Simulation summary

When InCu$_{4}$Ti$_{2}$Li [R-3m] is calculated with DFT (r2SCAN), the mass density is 6.97 g/cm³, the E$_{coh}$ is 3.69 eV/atom and the total DOS at the Fermi energy is 0.50 per eV per atom. We ran r2SCAN+D4 on TiSb$_{2}$O$_{6}$ [P3] and found that its mass density is 5.44 g/cm³. We ran r2SCAN+U on Mn$_{4}$O$_{8}$H$_{3}$ [Pm] and found that its mass density is 4.16 g/cm³ and its decomposition energy ΔE$_{d}$ (compound minus competing phases) is 29 meV per atom. We ran DFT (r2SCAN) on Ra$_{3}$AsAt$_{3}$ [Pmmm] and found that its mass density is 6.20 g/cm³ and its decomposition energy ΔE$_{d}$ (compound minus competing phases) is 43 meV per atom. We ran r2SCAN+U+rVV10 on RuMnBr$_{5}$ [C2/m] and found that its mass density is 4.92 g/cm³ and its decomposition energy ΔE$_{d}$ (compound minus competing phases) is 26 meV per atom. When SbTe$_{2}$ [C2/m] is calculated with r2SCAN+rVV10, the mass density is 6.28 g/cm³, the E$_{coh}$ is 2.67 eV/atom and the total DOS at the Fermi energy is 0.143 per eV per atom. We ran r2SCAN+U on VO2(M1) [P21/c] and found that its mass density is 4.64 g/cm³ and its decomposition energy ΔE$_{d}$ (compound minus competing phases) is -17 meV per atom. In the lab, VO2 (P21/c) shows a density of 4.65 g/cm³ (monoclinic, X-ray density). We ran DFT (r2SCAN) on AlBeAuNb$_{5}$ [Fmmm] and found that its mass density is 8.71 g/cm³, its E$_{coh}$ is 5.56 eV/atom and its total DOS at the Fermi energy is 0.83 per eV per atom. When MnCo$_{2}$LiO$_{4}$ [P-1] is calculated with r2SCAN+U, the mass density is 5.42 g/cm³. We ran r2SCAN+D4 on C$_{3}$O$_{3}$N$_{3}$Br$_{3}$ [Fmm2] and found that its mass density is 2.88 g/cm³ and its decomposition energy ΔE$_{d}$ (compound minus competing phases) is 295 meV per atom. When AuCu$_{2}$NaO$_{4}$ [P4$_{2}$/mmc] is calculated with DFT (r2SCAN), the mass density is 7.84 g/cm³ and the E$_{coh}$ is 3.76 eV/atom. We ran DFT-PBE on CsBrF4 [I4/mcm] and found that its mass density is 3.33 g/cm³, its decomposition energy ΔE$_{d}$ (compound minus competing phases) is -92 meV per atom and its E$_{coh}$ is 2.81 eV/atom.